Computed values

clean (010) face of orthorhombic NiSi (Pnma, shortest axis b), surface Ni atom (bonded to 4 Si, and to N of the adsorbate; 0.1 Å above the adsorbate-free surface's top heavy atom) beside intact adsorbed N2O, θ = 0.89 nm⁻² by RPBE ΔSCF on r2SCAN+rVV10 geometries (remark: its lab check passed, but had no case like this; the thin slab distorts; the surface is metastable, as it has a lower form; at best metastable, as a reacted form is lower; a bond of the surface opens) -> Ni 2p3/2 relative binding energy (substrate line set to zero) -0.75 eV